Simulation summary

When Cd at the In position (CdIn) in monoclinic InGa3P3Sb (space group Pm, no. 6) (1 in 4) is calculated with HSE06, the computed max. energy gap near EF is 0.429 eV and the computed gap between the highest occupied and lowest unoccupied levels is 0.000 eV.
We ran DD-RSH-CAM on a neutral interstitial O atom (O(i)) in monoclinic Sc2S3 (space group C2/c, no. 15) (30-atom cell) and found that its computed max. energy gap near EF is 2.481 eV and its computed gap between the highest occupied and lowest unoccupied levels is 2.481 eV. In the lab, undoped Sc2S3 (Fddd) shows a band gap of 2.8 eV.
When a neutral Al-on-Ga antisite (AlGa) (site 2 of 3) in rhombohedral Ga3AlN4 (space group R3m, no. 160) (32-atom cell) is calculated with DD-PBE0, the computed max. energy gap near EF is 3.862 eV and the computed gap between the highest occupied and lowest unoccupied levels is 3.862 eV. Measurements on Al0.25Ga0.75N (alloy, amorphous) find an optical gap of 4.1 eV (film, from transmission cutoff near 300 nm, UV-visible transmission).
When Cr substituting for V in tetragonal scheelite BiVO4 (space group I41/a) (1 in 4) is calculated with PBEsol (remark: doubtful: the cell isn't fully relaxed), the computed max. energy gap near EF is 1.277 eV and the computed gap between the highest occupied and lowest unoccupied levels is 0.000 eV.
When a neutral vacant O site (VO) (site 2 of 2) in rhombohedral YScO3 (space group R3, no. 146) (30-atom cell) is calculated with r2SCAN, the computed max. energy gap near EF is 3.053 eV and the computed gap between the highest occupied and lowest unoccupied levels is 1.063 eV. When YScO3 (amorphous) is measured, the band gap is 6.0 eV (film).
When a neutral interstitial F atom (F(i)) in tetragonal Cs2MgCdP2 (space group P-4m2, no. 115) (24-atom cell) is calculated with PBEsol, the computed max. energy gap near EF is 1.085 eV and the computed gap between the highest occupied and lowest unoccupied levels is 0.000 eV.
We ran PBEsol on monoclinic GaAl2As3 (space group Pm, no. 6) and found that its computed max. energy gap near EF is 1.257 eV and its computed gap between the highest occupied and lowest unoccupied levels is 1.257 eV.
When a neutral Cs-on-Au antisite (CsAu) in monoclinic Cs2AuCuSe2 (space group C2/m, no. 12) (36-atom cell) is calculated with DSH, the computed max. energy gap near EF is 3.787 eV and the computed gap between the highest occupied and lowest unoccupied levels is 3.787 eV.
When S at the Cl position (SCl) (site 2 of 2) in rhombohedral KLaIn2Cl6 (space group R3, no. 146) (1 in 18) is calculated with HSE06, the computed max. energy gap near EF is 2.169 eV, the computed gap between the highest occupied and lowest unoccupied levels is 1.055 eV, the total magnetic moment per cell is 1 Bohr magnetons and the largest atomic spin magnetic moment is 0.368 Bohr magnetons.
When Pb at the Ge position (PbGe) in orthorhombic Na2Ga2GeS6 (space group Fdd2, no. 43) (1 in 4) is calculated with HSE06, the computed max. energy gap near EF is 2.834 eV and the computed gap between the highest occupied and lowest unoccupied levels is 2.834 eV. Experiment gives undoped Na2Ga2GeS6 (orthorhombic, Fdd2) a band gap of 3.29 eV.
When I at the Te position (ITe) (site 1 of 6) in monoclinic Sn3Ge5Se2Te6 (space group Cm, no. 8) (1 in 18) is calculated with MS1, the computed max. energy gap near EF is 0.454 eV and the computed gap between the highest occupied and lowest unoccupied levels is 0.000 eV.
We ran LDA on Se at the Sb position (SeSb) (site 1 of 3) in orthorhombic GaAl5As3Sb3 (space group Pmm2, no. 25) (1 in 6) and found that its computed max. energy gap near EF is 0.636 eV and its computed gap between the highest occupied and lowest unoccupied levels is 0.000 eV.